Crystal, Space group, Functional, Density [g/cm³], Mean distance to the nearest neighbour [Å], Lattice constant a [Å], Lattice constant b [Å], Lattice constant c [Å], Mean distance from Au to its 10 nearest neighbours [Å]
Ag-Au-Al compound Ag₃Au₅Al₆, No. 38, DFT-PBEsol, 10.77, 2.649, 4.861, 4.860, 19.19, 2.791